Formula; Space group; System; Theory; Mean phonon thermal conductivity at 300 K calculated with the r2SCAN functional [W m⁻¹ K⁻¹]; r2SCAN BTE phonon thermal conductivity κph in the direction of poorest heat conduction at 300 K [W m⁻¹ K⁻¹]; Anisotropy factor κ_lat(max)/κ_lat(min) at T = 300 K from the BTE with the r2SCAN meta-GGA; r2SCAN BTE mode-averaged phonon linewidth normalized by frequency at 300 K [%]; Fraction of the phonon thermal conductivity carried by interband tunneling at 300 K (r2SCAN BTE) [%]
Mg3 N2; R-3c, No. 167; temperature: 300; Boltzmann equation in r²SCAN; 16.3; 15.76; 1.10; 1.02; 2.49